Task: estimate the ωB97X-D3(BJ) result for the product complex for the gas-phase ligand-exchange reaction Nb(CH₃)₃Cl₂ + Zn(C₂H₅)₂ → Nb(C₂H₅)(CH₃)₃Cl + Zn(C₂H₅)Cl (in the singlet electronic state).
Answer: distance between the Zn and Cl atoms that become bonded in the reaction 2.29 Å and bond order (Mayer) of the Zn–Cl bond formed on going from reactants to products 0.56